Calculated properties

gaseous Ru(CO)4(CNMe)⁺ (doublet, cation of: tetracarbonyl(methyl isocyanide)ruthenium) was studied in ωB97X-D3(BJ), where its Ru partial atomic charge (Hirshfeld) equals 0.30 e, its minimum Hirshfeld charge on a single CO ligand equals 0.08 e, its highest Hirshfeld charge on any carbonyl ligand equals 0.11 e, its Hirshfeld charge on the methyl isocyanide ligand equals 0.30 e, its integrated spin density on the Ru atom (Hirshfeld partitioning) equals 0.65 and its min. Hirshfeld spin pop., single carbonyl ligand equals 0.06.

An O atom (in ClMoO2; bonded to Mo) of the adsorbed product of the step MoO2Cl2 → MoO2Cl* + Cl* on clean rutile-TiO2(110) slab (θ = 0.87 nm⁻²) was studied in PBEsol ΔSCF on r2SCAN+rVV10 geometries (remark: not checked against measurements; the product may have lower forms), where its O 1s binding energy shift relative to O bonded to Mo in gas-phase MoO2Cl2 equals -1.77 eV.

A Ga atom (bonded to 4 O at 1.81 to 1.89 Å) (the highest in coupling of 4 such) in amorphous InGaZnO4 with a low mass density of 4.75 g cm⁻³ (non-defective cell, melt-quench realization 8) was studied in LAK on r2SCAN geometries (remark: such values missed their lab check; a learned potential made the glass), where its ⁷¹Ga C_Q equals 19.8 MHz.

Within PBE0-D3(BJ)//ωB97X-D3(BJ), the IrF2 + H⁻ channel of DEA to gaseous IrHF2 (remark: not checked against measurements) is found to have a 0 K thermochemical threshold energy of 2.14 eV.

Within HSE06 on r2SCAN geometries, an O atom (bonded to 3 Ga at 1.81 to 2.05 Å) in Ga2O3 in the amorphous phase (non-defective cell, melt-quench realization 3) (remark: such values missed their lab check; a learned potential made the glass) is found to have a ¹⁷O QCC (C_Q) of 5.11 MHz.

A B substitutional on C paired with a B substitutional on C in 4H-SiC (4H host, spin-1/2 pair with charge +1 on two quasi-cubic carbon sites, roughly C1 symmetry) was studied in r2SCAN on HSE06 geometries (remark: probably depends on the cell's size), where its total boron spin population equals 0.20 electrons, its total carbon spin population equals 0.70 electrons and its total silicon spin population equals 0.10 electrons.

Within optB88-vdW//r2SCAN+rVV10, the reaction [C5H7O2]* + Mo(NMe2)4 → NMe2* + [C5H7O2]Mo(NMe2)3* (Mo(NMe2)4 = tetrakis(dimethylamido)molybdenum) at a full inhibitor layer of acetylacetone (enol) (bound by Hacac + OH* → C5H7O2* + H2O; 3.6 per nm²) on amorphous Al2O3 with 7.2 OH/nm² (1.11 nm² periodic slab model) (remark: not checked against measurements; in the adsorbed product the ligand only bridges to the surface; one patch of a glass that a learned potential made; the slab has a lower form) is found to have an E(adsorbed products) − E(separated reactants) of 1.00 eV.

Within r2SCAN on r2SCAN+rVV10 geometries, a surface Mo atom (bonded to 2 O, H and 10 Mo; 1.1 Å below the adsorbate-free surface's top heavy atom) beside reacted GeH4 (split into GeH3 (on Mo) and H (on Mo)) on Mo(110) with one threefold-site O atom per two top-layer Mo atoms (2×1 periodicity) (θ = 0.89 nm⁻²) (remark: other products may be lower) is found to have a Bader charge on Mo in the ground state of 0.73 e and a Bader charge of Mo with the core hole (hole charge included) of 0.26 e.

Within r2SCAN+rVV10, AlN(10-10) (initially clean) + 4.3 HF(ads) per nm² (in-plane supercell area: 0.93 nm2) is found to have a modification-induced vacuum level shift, measured against the potential deep inside the slab of 1.56 eV.

The jump of one host Si atom into a neighboring Si vacancy in TaSi2 (P6222) (2.55 Å jump with fractional vector 0.32, 0.16, 0.33) was studied in PBEsol + a wind-force scattering model (remark: the same calculation in r2SCAN missed its lab check; its sign is often wrong in transition metals), where its electron-wind coefficient K = Z*_wind ρ for current along the jump (negative for a push along the electron flow) equals -79 μΩ cm.

Within r2SCAN on r2SCAN+rVV10 geometries, one HF molecule in densified glassy SiO2 (in the ring of 10 Si and 10 O forming one cell's limiting constriction, whose centre lies 1.87 Å from the nearest atom of the undistorted network, shortest contact 1.58 Å for H···O) (remark: not checked against measurements; the glass is a bond-switching model) is found to have an activation energy for permeation, from the gas phase to the top of the easiest path through the glass of 0.87 eV and an E_a for diffusion (highest transition state on the easiest route through the glass vs. the most stable site) of 1.23 eV.

an orthorhombic (Pca2_1) ZrO2(001) ferroelectric capacitor with N-terminated VN(111) electrodes at zero bias (8-cation-layer film, NaCl-type VN coherently strained to it, single domain, atomically abrupt interfaces, cubic fluorite as the polarization reference) was studied in LDA on r2SCAN+rVV10 geometries (remark: the same calculation in r2SCAN+rVV10 missed its lab check; the electrode is strained by up to 5.0%; an electrode reconstructed; includes any change in the interface's bonding), where its change in electron Schottky barrier height on polarization reversal (P away from minus toward the electrode) equals -0.44 eV.

Within r2SCAN, S substituting for Ni at the coincidence interface of NiAl(110) with Si-terminated 3C-SiC(111) (most stable site, one solute atom per 1.16 nm², matched at 10:14 surface cells, rotated by 10.9°, SiC strained by 1.4% and -0.6%) (remark: an idealized interface, with no sites tried inside the SiC) is found to have a d_min(S-Si) at the S solute of 2.15 Å, a d_min(S-Al) at the S solute of 2.24 Å, a d_min(S-Ni) at the S solute of 2.26 Å, a d_min(S-C) at the S solute of 2.95 Å, a Bader charge of the sulfur solute of -1.65 e and a m_Hirshfeld of the S solute of 0.00 Bohr magnetons.

Within PBEsol, TiO2:Al,Li (rutile, 1 Al_Ti + 1 Li_i in 8 f.u.) (lowest-energy ordering found, stress-free lattice, symmetry P1, ideal rutile axes chosen so that a ≤ b, single domain, mechanically clamped response at 0 K) (remark: the same calculation in r2SCAN+rVV10 missed its lab check; the cell is polar, so this may be a frozen ferroelectric's response; undoped rutile TiO2 comes out much too soft) is found to have a dielectric constant along c between fields of ±1 MV/cm of 116, a ΔP_c at 1 MV/cm (E ∥ c, stiffer sense) of 9.71 μC cm⁻², an energy-storage density W at E = 1 MV/cm (E ∥ c, stiffer polarity) of 4.73 J/cm³, a change in c-axis polarization on applying 1 MV/cm along c with the softer polarity of 10.66 μC cm⁻² and a dielectric energy storage density at 1 MV/cm along the more polarizable of the +c and −c directions of 5.36 J/cm³.

KB6 (Pm-3m, no. 221) (r2SCAN-relaxed structure) was studied in LAK, where its ⟨v_F⟩ equals 7.48 ×10⁵ m/s.

Within rev-vdW-DF2, the reaction Sc(acac)2* + H* → Sc(acac)* + Hacac* on Sc/Si-terminated ScSi(010) (axes c < a < b) (Hacac: acetylacetone (enol), acac: acetylacetonate) (remark: the program warned about an electronic state; the saddle is only one stage's, and another may be higher; DFT didn't follow the whole path) is found to have a d_TS(Sc-O), breaking bond of 2.08 Å, a r(O···H) of the newly forming bond in the transition structure of 1.21 Å, a magnitude of the TS imaginary frequency with the slab atoms held fixed of 1270 cm-1, a total net Bader charge of the adsorbed species in the TS geometry of -2.01 e and a ΔZPE‡ (forward) of -0.10 eV.

The band of the scissor of NH2 bonded to Ge (one mode per cell) at the reacting site after the step NH3(g) → NH2* + H* (at the two atoms of one dimer (bare Ge and bare Ge)) on otherwise H-passivated Si(001)-(2×1) surface (slab model with a cell area of 2.4 nm²) was studied in PBEsol (remark: not checked against measurements; the product may have lower forms; rough, from few k-points), where its integrated IR absorption intensity per cell, summed over both in-plane polarisations equals 8.5 km/mol.

Within r2SCAN+rVV10, wz-Al0.75Sc0.25N with a cation-site Ga concentration of 16.7% ((0001) film, +2% epitaxial strain, one Al28Sc12Ga8N48 SQS supercell) is found to have an ECN of N of 3.8 and an average bond length l_av of N of 1.955 Å.

atomic O adsorbed on diamond(111), with one H on each top C atom (coverage 1.14 per nm², reacted: OH (with H from the surface, on C)) was studied in RPBE-D3//r2SCAN+rVV10 (remark: not checked against measurements; other products may be lower), where its reactive chemisorption energy, gas-phase reference (negative = exothermic) equals -4.33 eV.

BaCd11 (I41/amd) (r2SCAN structure) was studied in r2SCAN with spin–orbit coupling + Boltzmann transport with a constant mean free path (remark: the same calculation in r2SCAN missed its lab check; the mean Hall coefficient's sign depends on the scattering that is assumed), where its normal Hall coefficient at 295 K (low field along a, negative for n-type conduction) equals 2.79 ×10⁻¹⁰ m³/C, its ordinary Hall coefficient R_0 in the low-field limit (T = 295 K, H ∥ c, negative for electrons) equals -4.58 ×10⁻¹⁰ m³/C and its directional mean of the ordinary Hall coefficient for ω_cτ ≪ 1 at 295 K (R_H < 0 for electrons) equals 0.333 ×10⁻¹⁰ m³/C.

Within r2SCAN + T-matrix and Boltzmann transport, Sn on In's site in bixbyite In2O3 (Ia-3) (S6-symmetric In site, charge +1, no free-carrier scattering, 1e20 defects/cm³, 300 K, relaxation-time approximation) (remark: this method missed its lab check on dopants that give free carriers; the defect's scattering is probably a little low) is found to have a cut-off frequency below which phonon modes account for 50% of the lattice heat conduction of 1.6 THz and a mean free path below which phonons carry 50% of the heat of 120 nm.

O-vacancy defect near the interface of an amorphous SiO2 film on amorphous InGaZnO4 (site with 1 In, 1 Si and 1 Zn neighbors in amorphous SiO2, 0.3 Å away from interface 1) was studied in TASK (remark: one site in one model; a nearby site is lower; a lower state of another sort isn't counted; not converged with the cell's size; the same calculation in HSE06 missed its lab check), where its E_t − E_v (+2/0), a-InGaZnO4 equals 1.91 eV.

hcp Os (r2SCAN-relaxed structure) was studied in HSE06, where its areal ballistic conductance for transport normal to the (0001) plane equals 1.41 ×10¹⁵ S/m², its areal ballistic conductance for transport normal to the (10-10) plane equals 1.08 ×10¹⁵ S/m², its areal ballistic conductance for transport normal to the (11-20) plane equals 1.14 ×10¹⁵ S/m² and its areal ballistic conductance for transport normal to the (10-11) plane equals 1.30 ×10¹⁵ S/m².

Within HSE06, F on O's site in amorphous In-Ga-Zn oxide (In:Ga:Zn = 3:2:1) (at an O site originally bonded to Ga at 1.85 Å, Ga at 1.97 Å, In at 2.25 Å, In at 2.63 Å, Fermi level at the conduction band minimum, against ½F2 and ½O2) (remark: a learned potential made the glass; not checked against measurements; one site in one model) is found to have an E_form, charge state +1 of -0.49 eV and an E_form, charge state -1 of 0.75 eV.